Calculated properties

| Crystal | Space group | experiment | Functional | Result |
|---|---|---|---|---|
| TlGaSiTe4 | I-4, tetragonal | - | r2SCAN | density 5.39 g/cm³; energy above competing phases 36 meV/atom; cohesive energy 2.94 eV/atom |
| Th2Cu2In | P4/mbm | - | r2SCAN | density 10.33 g/cm³; energy above competing phases -13 meV/atom; cohesive energy 4.72 eV/atom; states at Fermi level 0.76 per eV per atom |
| TlSc2InS4 | P-6m2, hexagonal | - | r²SCAN+rVV10 | density 4.93 g/cm³; energy above competing phases 36 meV/atom; cohesive energy 4.76 eV/atom |
| NiRh2Sb3Te3 | Pmn21, orthorhombic | - | r2SCAN | density 8.17 g/cm³; energy above competing phases 28 meV/atom; cohesive energy 3.76 eV/atom; states at Fermi level 0.38 per eV per atom |
| NaLa | P4/nmm, tetragonal | - | r2SCAN | density 3.61 g/cm³; cohesive energy 2.47 eV/atom |
| Mg4Rh7P6 | Im-3m, cubic | - | PBEsol | density 6.99 g/cm³; states at Fermi level 0.28 per eV per atom |
| copper tantalum telluride | P-43m, cubic | - | r²SCAN+D4 | density 7.06 g/cm³ |
| CaThSi3 | Cmcm, orthorhombic | - | r²SCAN+rVV10 | density 5.51 g/cm³; energy above competing phases 29 meV/atom; cohesive energy 5.21 eV/atom; states at Fermi level 0.59 per eV per atom |
| thenardite (disodium sulfate) | Fddd, orthorhombic | density = 2.67 g/cm³ (thenardite, specific gravity), cohesive energy = 687.7 kcal/mol, or 4.26 eV per atom (standard atomization enthalpy) | r2SCAN | density 2.70 g/cm³; energy above competing phases -144 meV/atom; cohesive energy 4.32 eV/atom |
| Y2ZnS4 | Fd-3m, cubic | - | r2SCAN | density 3.73 g/cm³; energy above competing phases 59 meV/atom; cohesive energy 5.02 eV/atom |
| ThCu4Al8 | I4/mmm | - | r2SCAN | density 5.81 g/cm³; energy above competing phases 14 meV/atom; cohesive energy 4.17 eV/atom; states at Fermi level 0.36 per eV per atom |
| ThRh2 | P63/mmc, hexagonal | - | r2SCAN | density 12.81 g/cm³; energy above competing phases 16 meV/atom; cohesive energy 6.44 eV/atom; states at Fermi level 0.23 per eV per atom |
| GdNiSb | F-43m, cubic | - | r2SCAN | density 8.66 g/cm³; energy above competing phases -45 meV/atom; cohesive energy 4.69 eV/atom |
| Ba3In2O5Cl2 | I4/mmm, tetragonal | - | r2SCAN | density 5.79 g/cm³; energy above competing phases -4 meV/atom; cohesive energy 4.83 eV/atom |
| Sr2TeCl2 | P-3m1, trigonal | - | r²SCAN+rVV10 | density 3.93 g/cm³; energy above competing phases 16 meV/atom; cohesive energy 4.36 eV/atom |
| YPd2Si2 | I4/mmm, tetragonal | - | r2SCAN | density 7.00 g/cm³; energy above competing phases -70 meV/atom; cohesive energy 5.31 eV/atom; states at Fermi level 0.42 per eV per atom |